Calculated properties

hydroxylated α-cristobalite SiO2(101) with 4.9 single silanols per nm², reaction O-SiH2(NHtBu)* + H2O + H2O → O-SiH2(OH)* + tBuNH2 + H2O (co-reactant's ligand exchange; following O-H* + SiH2(NHtBu)2 → O-SiH2(NHtBu)* + tBuNH2; the grafted Si is bonded to one O of the surface), 1.63 nm² surface cell by ωB97M-V//r2SCAN+rVV10 (remark: r2SCAN+rVV10 missed its lab check on barriers; a higher saddle may lie on the way; a lower path may exist) => Ea, largest rise from a local minimum to a saddle point 0.92 eV, ETS relative to separated reactants -0.21 eV, backward barrier, largest climb from a minimum to a saddle 1.05 eV